Calculated properties

## monoclinic NaSbS2 (C2/c), interstitial Na, in the growth that favours it most
r2SCAN with HSE06 band edges results
remark: further charges may be stable
formation energy for E_F in the middle of the band gap: 1.24 eV

## BaGa2Sb2(011) (Pnma), terminated by Sb over Ga, from the bulk band edges
r2SCAN+rVV10 results
IP: 3.77 eV

## C49 titanium disilicide (Cmcm), dilute Ge impurity
r2SCAN results
remark: it replaces Si; with a chemical potential of -0.05 eV for the replaced atom
solution energy relative to the elemental solute: 0.27 eV

## YVO4 (I41/amd), (110) surface, ending in 2 O over YV, from the bulk band edges
HSE06 results
IP: 8.89 eV

## bixbyite indium(III) oxide (Ia-3), Si_In–O_i pair
PBE0 results
complex binding energy (Si_In^• + O_i^•• -> (Si_In–O_i)^•••, > 0 is attractive): 0.26 eV
complex binding energy (Si_In^• + O_i^• -> (Si_In–O_i)^••, > 0 is attractive): 0.57 eV
complex binding energy (Si_In^• + O_i^× -> (Si_In–O_i)^•, > 0 is attractive): 0.95 eV
complex binding energy (Si_In^• + O_i′′ -> (Si_In–O_i)′, > 0 is attractive): 1.43 eV

## kyanite (Al2SiO5) (P-1), O vacancy, site 2i at 0.44 0.72 0.94
HSE06 results
remark: further charges may be stable
E(+/2+) - E_VBM: 2.75 eV
E_CBM - E(+/2+): 4.96 eV
E(0/+) - E_VBM: 3.21 eV
E_CBM - E(0/+): 4.51 eV

## SrLaInO4 (Pca21), Li_Sr defect
DD-RSH-CAM results
E(+/2+) - E_VBM: 0.82 eV
E_CBM - E(+/2+): 4.69 eV
E(0/+) - E_VBM: 1.61 eV
E_CBM - E(0/+): 3.90 eV
E(−/0) - E_VBM: 1.63 eV
E_CBM - E(−/0): 3.89 eV

## AgAl3As2Se2 (P-4m2), vanadium incorporated on the Al sublattice, 2f site at (0.5, 0.5, 0.26)
r2SCAN with HSE06 band edges results
remark: further charges may be stable
E(0/+) - E_VBM: 0.26 eV
E_CBM - E(0/+): 1.81 eV
E(−/0) - E_VBM: 1.40 eV
E_CBM - E(−/0): 0.67 eV

## CaMg(AsO4)F (C2/c), N on O's site, site 8f at 0.11 0.22 0.62
r2SCAN with HSE06 band edges results
E(−/0) - E_VBM: 2.93 eV
E_CBM - E(−/0): 3.39 eV

## Sn4Se3S (Pm), (10-1) surface, ending in Se over Sn, from the bulk band edges
r2SCAN+rVV10 results
electron affinity (EA): 4.89 eV

## K2HfH6 (P-62m), Nb_Hf defect
DD-RSH-CAM results
E(0/+) - E_VBM: 4.52 eV
E_CBM - E(0/+): 1.61 eV
E(−/0) - E_VBM: 4.84 eV
E_CBM - E(−/0): 1.29 eV

## spinel zinc thiochromite(100) (Fd-3m), terminated by a half layer of Zn over 2 S, from the bulk band edges
HSE06 results
electron affinity (EA): 4.89 eV

## InF2 (C2/c), (111) surface, ending in F over F and F
r2SCAN results
surface formation energy: 0.42 J/m2

## ZrSiO4 (zirconium orthosilicate) (I41/amd), interstitial Cl diffusion, zircon-type, q = -1
HSE06 results
remark: In r2SCAN a form with the displaced host atom further from the guest, or the host further rearranged, lies up to 0.5 eV below the lowest compact form
energy barrier for migration along [0 0 1]: 0.08 eV

## GaVO4 (gallium vanadate) (C2/m), (001) face, terminated by 2 O over GaO
r2SCAN results
surface formation energy: 0.44 J/m2

## BaCaCrF7(111) (P2/c), terminated by 4 F over 3 F, from the bulk band edges
HSE06 results
IP: 8.17 eV

## Cu4SnP10 (R3m), interstitial Cu diffusion, ion charge: 1, path: the easiest that leads in all three directions
r2SCAN on a learned potential's paths results
3D migration barrier: 1.39 eV

## Ti0.75Sc0.25B2 (P6/mmm), random alloy
r2SCAN results
⟨d_NN(Ti–B)⟩: 2.41 angstrom
⟨d_NN(Sc–B)⟩: 2.43 angstrom

## Ca4Al2Si2O11 (C2), V_Al defect
r2SCAN with HSE06 band edges results
remark: further charges may be stable
zero-phonon energy for electron capture at a centre of charge -2: 4.27 eV
Franck–Condon relaxation energy on electron trapping by the -2 charge state: 1.45 eV
average vibrational quantum for electron capture by a centre of charge -2: 61 meV
lower-bound Huang-Rhys factor for capture of an electron by the defect with charge -2: 23.9
classical energy barrier to non-radiative electron capture by the defect in charge state -2: 1.37 eV
PL peak position for radiative electron capture by the -2 charge state: 2.82 eV

## Ca2Pb (dicalcium plumbide) (Pnma), Sn_Pb defect, at the defect's most favorable μ limit
r2SCAN with HSE06 band edges results
defect formation energy ΔH_D,q (q = 0, E_F = E_V): 0.01 eV

## GeO2, Cu migration by the interstitial mechanism, α-quartz, charge +1
RPA+ on HSE06's orbitals results
remark: this method missed its lab check
migration energy barrier in the [0 0 1] direction: 0.17 eV

## Cd4Te3Se (Pmm2), Se_i defect, at the defect's most favorable μ limit
r2SCAN+rVV10 with HSE06 band edges results
defect formation energy ΔH_D,q (q = +2, E_F = E_V): 1.41 eV
defect formation energy ΔH_D,q (q = +1, E_F = E_V): 1.40 eV
defect formation energy ΔH_D,q (q = 0, E_F = E_V): 1.43 eV
defect formation energy ΔH_D,q (q = -1, E_F = E_V): 3.67 eV
defect formation energy ΔH_D,q (q = -2, E_F = E_V): 4.96 eV

## triclinic CaGe2O5(010), terminated by O over CaGeO
r2SCAN results
vertical relaxation of surface oxygen (negative towards the centre of the slab): 0.02 angstrom

## L21 Co2FeSi, dilute B_Si defect
r2SCAN results
remark: with a chemical potential of -1.23 eV for the replaced atom
solution energy relative to the elemental solute: 0.69 eV

## Cd3BeSe4 (P-43m), Se_Cd defect
r2SCAN+rVV10 with HSE06 band edges results
0–0 transition energy for hole capture starting from charge state -2: 1.53 eV
relaxation energy for hole capture in charge state -2: 0.46 eV
mean phonon energy of the q → q + 1 hole-capture transition with q = -2: 19 meV
Huang–Rhys factor (lower bound) for hole capture in the -2 charge state: 23.6
ΔE_b (classical, nonradiative hole capture, q = -2): 0.63 eV
PL band maximum ħω_max for radiative capture of a VBM hole in charge state -2: 1.07 eV

## MnCu3(111) (Pm-3m), terminated by MnCu3 over MnCu3
r2SCAN results
on-site magnetic moment μ of the outermost Mn atoms: 4.15 μB

## CsKZrS3 (C2/c), Ba_Cs defect
r2SCAN+rVV10 with HSE06 band edges results
remark: further charges may be stable
0–0 transition energy for hole capture starting from charge state 0: 2.25 eV
relaxation energy for hole capture in charge state 0: 0.54 eV
mean phonon energy of the q → q + 1 hole-capture transition with q = 0: 31 meV
Huang–Rhys factor (lower bound) for hole capture in the 0 charge state: 17.3
ΔE_b (classical, nonradiative hole capture, q = 0): 1.35 eV
PL band maximum ħω_max for radiative capture of a VBM hole in charge state 0: 1.71 eV

## β-trilithium phosphate (Pmn21), electron trapped by its own lattice distortion
r2SCAN results
remark: no self-trapped carrier was found
polaron binding energy: 0.00 eV

## Cd2ZnSe2S (Cmc21), F_Se defect
r2SCAN+rVV10 with HSE06 band edges results
0–0 transition energy for hole capture starting from charge state -1: 1.37 eV
relaxation energy for hole capture in charge state -1: 0.71 eV
mean phonon energy of the q → q + 1 hole-capture transition with q = -1: 17 meV
Huang–Rhys factor (lower bound) for hole capture in the -1 charge state: 42.7
ΔE_b (classical, nonradiative hole capture, q = -1): 0.15 eV
PL band maximum ħω_max for radiative capture of a VBM hole in charge state -1: 0.66 eV

## Nd4PmTm3Se8 (R-3m), V_Nd^× defect, 9e site (0.5, 0, 0), under Nd-rich conditions
r2SCAN+rVV10 results
unrelaxed defect formation energy: 1.17 eV

## LuB2C2 (P4/mbm), (100) surface, ending in half a plane of Lu over B
r2SCAN results
vertical relaxation of surface lutetium (negative towards the centre of the slab): -0.24 angstrom

## La3AlC(111) (Pm-3m), terminated by a half layer of C over La3Al
r2SCAN results
vertical relaxation of surface carbon (negative towards the centre of the slab): -2.76 angstrom